A sheet of Sb4S3SeTe2 (+1% uniaxial strain along the shortest lattice vector) was studied in PBEsol, where its in-plane transverse strain equals -0.278 %. Within PBEsol, a sheet of SnGeSSe (-1% uniaxial strain along the shortest lattice vector) is found to have an in-plane transverse strain of 0.781 %. A sheet of BiNbSe4 (bismuth niobium selenide) (in-plane uniaxial ε = +1.5%, ⊥ shortest lattice translation) was studied in LDA, where its in-plane transverse strain equals -2.116 %. A sheet of VSnS2Se2 (in-plane uniaxial ε = +0.75%, ⊥ shortest lattice translation) was studied in PBE, where its in-plane transverse strain equals -0.174 %.